First-principles data

formula, symmetry, case, method, remark, result
Pb4C3Ge, P-4m2, -, PBEsol, doubtful, "near-Fermi-level density of states (DOS, window half-width ≈ 0.2 eV) 0.158 states/eV per atom"
Ba2PbSnO6, P4/mmm, -, LDA, doubtful, "near-Fermi-level density of states (DOS, window half-width ≈ 0.2 eV) 0.051 states/eV per atom"
Pb2Cd3ZnSe6, P4/mmm, at 1.5 GPa, optB88-vdW, -, "near-Fermi-level density of states (DOS, window half-width ≈ 0.4 eV) 0.187 states/eV per atom"
InGaAl2N4, P3m1, -, WC, -, hole conductivity effective mass (directional harmonic mean) 0.609 m₀